First-principles data

compound & symmetry & system & theory & remark & result \\
\hline
tetragonal Pd3Cr & I4/mmm, tetragonal & (001) in-plane biaxial strain of -2.4% & PBEsol & - & magnetic moment 0.64 μB/atom \\
CTe2 & R-3c & - & MACE-MPA-0+D3(BJ) (machine-learned potential) & doubtful: it relaxed to a cell whose proportions differ from the given one's by over 8% & formation enthalpy 1.19 eV per atom \\